DFT results

formula, symmetry, system, lab value, method, result
TaRhPt2, "Cmcm, no. 63", -, -, r2SCAN, magnetic moment per atom 0.00 μ_B/atom
LaRh2Si2, "I4/mmm, no. 139", -, -, PBEsol, cell volume per atom 17.1 Å³ per atom
Cs4Cu3F8, Immm, -, -, PBE, ρ 4.02 g/cm3; energy above the convex hull of competing phases 71 meV atom⁻¹; cohesive energy 3.56 eV per atom
Ca4FeO5, "R-3m, no. 166", element: Fe, -, PBEsol+U+V, average U value from linear response theory 6.63 eV; average metal–ligand intersite Hubbard V from linear response 0.64 eV; d character of the VBM (PBEsol+U+V) 21 %
Rb3ZrF7, "Fmm2, no. 42", spin-paired calculation, -, PBE0, theoretical band gap 8.22 eV
BaAg2Al2, "I4/mmm, no. 139", -, -, PBE, magnetic moment per atom 0.00 μ_B/atom
NaNiSn, P21/c, -, -, r2SCAN, magnetic moment per atom 0.00 μ_B/atom
Li2MnI4, Cmmm, -, -, HSE06, spin-alignment-induced bandgap narrowing in HSE06 0.22 eV; FM-state bandgap (HSE06) 3.62 eV
TlAlAs2O6, "P-3, no. 147", -, -, r2SCAN+rVV10, E_form -1.81 eV per atom
Mg4Ni3O8, "I4/mmm, no. 139", transition: Néel, -, r2SCAN fit to orders, T_N^MF (total-energy mapping) 712 K; Curie–Weiss temperature ΘCW from exchange parameters fitted to magnetic orderings -835 K; magnon bandwidth from energy mapping 185 meV; magnon velocity from energy mapping 73.1 km s⁻¹
NaMnVF6, "P4_2nm, no. 102", -, -, r2SCAN+U, current spin polarization along the optimal direction 0.0 %; largest altermagnetic splitting between spin-up and spin-down bands 0.00 eV; average AM spin splitting 0.000 eV; energy of the lowest non-altermagnetic order relative to the lowest altermagnetic order -0.3 meV per magnetic atom
double perovskite Sr2NdBiO6, -, -, -, r2SCAN, ρ 6.65 g/cm3; energy above the convex hull of competing phases -25 meV atom⁻¹
Ca2CoTaO6, "P2_1/m, no. 11", -, -, r2SCAN+U, theoretical minimum direct band gap 1.90 eV
TaW6Ge, "P4/mmm, no. 123", spin-paired calculation, -, r2SCAN, cell volume per atom 16.0 Å³ per atom
SrPt3Al2, "P6/mmm, no. 191", -, -, r2SCAN, ρ 11.03 g/cm3; energy above the convex hull of competing phases -37 meV atom⁻¹; cohesive energy 5.44 eV per atom; total density of states (TDOS) at EF 0.22 per eV per atom
SrLaGaO4 (strontium lanthanum gallate), "I4mm, no. 107", -, "SrLaGaO4 (K2NiF4 type, I4/mmm): density = 6.388 g/cm³", r2SCAN+rVV10, ρ 6.48 g/cm3; energy above the convex hull of competing phases -18 meV atom⁻¹; cohesive energy 6.01 eV per atom